We ran HSE on ordered Cs2AuAs0.5Sb0.5 [Amm2] and found that its lattice parameter a is 7.089 Å, its lattice constant b is 11.48 Å and its length of lattice vector c is 7.959 Å.